formula  symmetry  system  functional  remark  formation energy E_f [eV]
tetragonal Al4CuAu  I422  neutral Al_Cu defect, 24-site supercell, all Δμ = 0 relative to the elemental phases  DFT-PBE  doubtful: it includes the strain energy of another functional's geometry  0.53
WMoSe4  P-6m2  neutral Mo-on-W antisite, 24-atom cell, from the pure elements  PBE+rVV10L  doubtful: it includes the strain energy of another functional's geometry  -0.41